{"formula": "alpha-Sr₃(PO₄)₂", "case": "substitutional C on the O site, direct coordinates 0 0 0.33, Wyckoff symbol 6c", "xc": "r2SCAN with HSE06 band edges", "remark": "further charges may be stable", "transition level above valence band (+4/+2) [eV]": 1.98, "transition level below conduction band (+4/+2) [eV]": 5.46, "transition level above valence band (+2/+1) [eV]": 2.04, "transition level below conduction band (+2/+1) [eV]": 5.40, "transition level above valence band (+1/0) [eV]": 3.04, "transition level below conduction band (+1/0) [eV]": 4.40}